1. NH$_{3}$* → NH$_{2}$* + H* step on an Ru(0001) slab with 3.1 Me-amd per nm² already adsorbed, 1.59 nm² cell, Me-amd: N,N'-dimethylacetamidinate: r²SCAN+rVV10//rev-vdW-DF2 (remark: the same calculation in rev-vdW-DF2 missed its lab check on clean surfaces' barriers; the clean surface's cell may differ in width) transition-state energy relative to that on the clean surface, both referenced to the gas phase 0.66 eV